{"formula": "non-crystalline SiO2 with 4.1 surface OH groups per square nanometer", "case": "reaction O-H* + HfCp(NMe2)3 → O-Hf(C5H5)(NMe2)2* + HNMe2 (HfCp(NMe2)3 = (cyclopentadienyl)tris(dimethylamido)hafnium) at a full inhibitor layer of trimethoxy(phenyl)silane (bound by SiPh(OMe)3 + H* → SiC8H11O2* + CH4O; 2.1 per nm²), less one molecule per cell,, supercell area 1.45 nm², p_gas = 10 Pa", "xc": "transition-state theory on HSE06-D3(BJ)//r2SCAN+rVV10", "remark": "not checked against measurements; one patch of a glass that a learned potential made; the reference layer relaxed to a lower form; the slab has a lower form; with estimated vibrations", "activation energy for reaction out of the adsorbed state from the Arrhenius equation at 250 °C [eV]": 0.30, "log10 of the rate constant from the adsorbed state in s⁻¹ at 250 °C": 9.0, "log10(k_rev/s⁻¹) at 250 °C": 8.3, "log10 of the probability of reaction per gas-surface collision at 250 °C": -0.1}
{"formula": "diffusion of the Ru self-interstitial along the coincidence interface of RuAl(110) with Ti(0001)", "case": "10:18 interface supercell, azimuthal rotation 5.3°, misfit strain of -2.2% and -4.2% taken up by Ti", "xc": "DFT (PBEsol)", "remark": "the same calculation in r2SCAN missed its lab check; an idealized interface", "diffusion barrier along [001] [eV]": 1.48, "diffusion barrier along [1-10] [eV]": 1.48, "migration barrier along the easiest direction, referenced to bulk [eV]": 1.41, "migration barrier in the easiest direction minus the bulk's, plus the segregation energy [eV]": -3.52}
{"formula": "conversion of adsorbed Al(C2H5)3 and adsorbed CoCl2 into adsorbed Al(C2H5)3Cl and adsorbed CoCl on Al/Co-terminated CoAl(110)", "xc": "optB88-vdW//rev-vdW-DF2", "remark": "this method puts whole depositions too far uphill; the program warned about an electronic state", "reaction energy relative to isolated adsorbed species, without coadsorbate interactions [eV]": -0.04}
{"formula": "the gas-phase dissociative electron attachment e⁻ + BCl(NMe3) → B(NMe3) + Cl⁻", "xc": "r2SCAN-D4//ωB97X-D3(BJ)", "remark": "not checked against measurements", "E_th (thermochemical, 0 K) [eV]": 1.20}
{"formula": "clean α-Al2O3(0001)", "case": "surface Al atom (bonded to 3 O, and to Cl of the adsorbate; 0.5 Å above the adsorbate-free surface's top heavy atom) beside reacted Si2Cl6 (split into Cl5Si2 (on Al and O) and Cl (on Al)), surface coverage 0.73 nm⁻²", "xc": "PBEsol ΔSCF on r2SCAN+rVV10 geometries", "remark": "its lab check passed, but had no case like this; its calibration, in a metal, may not carry over; other products may be lower", "Al 2p3/2 BE (vs. E_vac of the adsorbate-free surface, one-point calibration to experiment) [eV]": 78.65}
{"formula": "rock-salt LaSb", "sg": "Fm-3m", "case": "r2SCAN structure", "xc": "hybrid DFT (HSE06)", "remark": "without dispersion, so weakly bound layers or chains may lie too far apart; its Fermi surface is small, so slight doping could change this greatly", "⟨v_F⟩ [×10⁵ m/s]": 5.26}
{"formula": "CuCl2 (001) surface", "case": "top Cu atom (originally bonded to 4 Cl) carrying 1 Br (the surface has 1 Cl fewer), cell area 1.67 nm²", "xc": "r2SCAN+rVV10", "remark": "a lower magnetic state may exist", "QTAIM charge of the Cu atom [e]": 0.97, "outward displacement of the Cu atom [Å]": 0.05, "shortest Cu-surface bond distance, d_min [Å]": 2.27, "residual coordination number of the Cu atom to the surface": 3}
{"formula": "one Ag atom on free-standing monolayer 1H-MoS2 with O in place of both S atoms of one column", "xc": "rev-vdW-DF2 on r2SCAN+rVV10 geometries", "remark": "the same calculation in r2SCAN+rVV10 missed its lab check", "depth of the deepest binding site below the free-atom energy (positive if bound) [eV]": 0.70, "E_TS (through-sheet penetration, free atom = 0) [eV]": 5.27, "ΔE_min (ref. adatom on pristine sheet) [eV]": 0.02, "transition-state energy for passing through the sheet, relative to an adatom on the pristine sheet [eV]": 5.98}
{"formula": "Ru(0001) surface, no adsorbates or surface termination groups", "case": "reaction F* + SiF3* → SiF4 (ligand's removal by a reducing agent's fragment; following SiF4 → SiF3* + F*; the grafted Si is bonded to three Ru of the surface), surface supercell of 1.01 nm²", "xc": "transition-state theory on RPBE//r2SCAN+rVV10", "remark": "not checked against measurements; the products lie above the transition state", "log10[k(100 °C)/s⁻¹]": 7.5, "log10[k(200 °C)/s⁻¹]": 8.4, "log10[k(300 °C)/s⁻¹]": 9.0, "log10[k(400 °C)/s⁻¹]": 9.4}
{"formula": "Pt(MeCp)Me3 adsorbed on bare θ-TaN(0001), ending in Ta", "case": "coverage 1.12 per nm², reacted: split into PtC6H7 (on Ta) and 3 × CH3 (on Ta), 3 Pt-C bonds opened", "xc": "r2SCAN+rVV10", "remark": "this method missed its lab check; the surface is metastable, as it has a lower form; other products may be lower", "adsorption energy with surface reaction, referenced to the gas-phase molecule (exothermic negative) [eV]": -8.77}
{"formula": "gaseous As(NMe2)", "case": "name: (dimethylamido)arsenic", "xc": "PBE0-D3(BJ)//ωB97X-D3(BJ)", "remark": "the singlet is spin-contaminated, so the true gap may differ much; a ground state's spin is unsure", "ΔE(triplet → singlet) excluding zero-point energy [eV]": 0.05}
{"formula": "am-InGaZnO4", "case": "Zn atom (bonded to 4 O; 2.45 Å from the defect) at interstitial H (charge +1; as a hydroxyl; nearest metals Zn at 2.5 Å, Zn at 2.5 Å, In at 2.6 Å, Zn at 2.7 Å and Ga at 3.1 Å)", "xc": "DFT (r2SCAN)", "remark": "not checked against measurements; a learned potential made the glass; includes a lasting rearrangement of the glass; without the cell's charged background, about 0.2 eV higher per unit of positive charge; with the core hole its sign may differ", "initial-state Zn 1s core-level binding energy shift relative to the Zn average in the defect-free film [eV]": 0.06, "initial-state chemical shift of the Zn 1s XPS binding energy from the same atom's defect-free value [eV]": -0.07}
{"formula": "gaseous AlMe2Cl(OMe2)", "xc": "PBE0-D3(BJ)", "total dipole moment [D]": 5.06, "energy of the highest occupied molecular orbital [eV]": -7.19, "computed HOMO–LUMO gap [eV]": 6.75, "zero point energy [kJ mol⁻¹]": 408.7, "standard absolute molar entropy, 298 K [J/(mol K)]": 444, "wavenumber of the strongest IR-active mode in the harmonic approximation [1/cm]": 729}
{"formula": "cleavage of the SiFCl–F bond in gas-phase SiF2Cl", "xc": "CCSD(T)//ωB97X-D3(BJ)", "remark": "not checked against measurements", "BDE at 0 K [eV]": 4.58}
{"formula": "formation of the SiBrI⁺/I⁻ ion pair in electron collisions with free SiBrI2 molecules", "xc": "CCSD(T)//ωB97X-D3(BJ)", "remark": "not checked against measurements", "E_th (thermochemical, 0 K) [eV]": 7.42}
{"formula": "180° (110) domain wall of tetragonal BaTiO3", "case": "both lattice directions normal to the polar axis strained by -3%", "xc": "LDA on r2SCAN+rVV10 geometries", "remark": "not checked against measurements; may not be converged with the cell's length", "areal energy barrier for rigid domain-wall motion by one step [mJ/m²]": 128.5}